We ran r2SCAN+rVV10 on the reaction Ru(dmpd)2 → C14H21Ru* + H* (by C-H scission; Ru(dmpd)2 = bis(2,4-dimethylpentadienyl)ruthenium) at a full inhibitor layer of bis(dimethylamino)dimethylsilane (bound by SiMe2(NMe2)2 → SiC6H17N2* + ½ H2; 1.9 per nm²) on clean Ru(0001) surface (1.57 nm² supercell) (remark: not checked against measurements; a product has no bond to the surface, and might desorb; the inhibitors move aside, over an unknown barrier) and found that its reaction energy (from the separated reactants to the adsorbed products) is 0.68 eV.
When the surface step MoHOF3* + H* → MoOF3* + H2* on the (110) face of molybdenum is calculated with optB88-vdW//rev-vdW-DF2 (remark: this method puts whole depositions too far uphill), the reaction energy (each species adsorbed separately) is 0.32 eV.